Calculated properties

With r2SCAN+U, we obtain for PuIn3Br6 (P21/c, monoclinic) a magnitude of ms(Pu) with SOC of 4.64 μ_B and a total spin magnetization with SOC of 4.85 μB per formula unit.

With r2SCAN+rVV10, we obtain for Ba5Ge2Te2 (Cmce, orthorhombic) a Ge–Ge nearest-neighbor distance of 2.72 Å, a first-neighbor distance r(Ba–Ge) of 3.42 Å and a first-neighbor distance r(Ba–Te) of 3.51 Å.

Calculations on Y3As2 (P-3m1, trigonal) with r2SCAN+rVV10 yield a free-carrier plasma frequency of 2.66 eV, a square root of the mean-square Fermi velocity of 4.15 ×10⁵ m/s, a bulk resistivity × electron mean free path of 29.6 ×10⁻¹⁶ Ω m², a min. plasma freq. of 1.29 eV, a maximum plasma frequency of 3.13 eV and an electrical resistivity times electron mean free path (ρ·λ) for transport along the best axis of 21.4 ×10⁻¹⁶ Ω m².

With DFT-r2SCAN, we obtain for Cu2Pd5Ti (Pbam, orthorhombic) a first-neighbor distance r(Ti–Pd) of 2.55 Å and a first-neighbor distance r(Pd–Cu) of 2.63 Å.